DFT results

According to ωB97M-V//r²SCAN+rVV10, the reaction BH3(g) + H* → BH2* + H2(g) (exchange with a surface group; the two bonds swap partners) at a surface Si atom on H-covered Si(110) (1.25 nm² cell) (remark: not checked against measurements; a higher saddle may lie on the way; no saddle was found) has an energy barrier measured from the adsorbed state of 0.84 eV.
At the ωB97M-V//ωB97X-D3(BJ) level, the gas-phase dissociation iPr-fmd⁻ → (CH3)2CHNCH + NiPr⁻ (parent molecule: the neutral radical of the N,N'-diisopropylformamidinato ligand) (remark: not checked against measurements) shows a D(0 K) of 5.37 eV.